First-principles data

We ran r2SCAN+rVV10 on Y3As2Te (P-3m1) and found that its ρλ along the worst axis is 74.6 ×10⁻¹⁶ Ω m². We ran r2SCAN on NiRu2Ir3 (P21/m) and found that its Ni 3d partial density of states at the Fermi level per eV per Ni atom is 0.90, its Ru 4d partial density of states at the Fermi level per eV per Ru atom is 0.95 and its Ir 5d partial density of states at the Fermi level per eV per Ir atom is 0.71.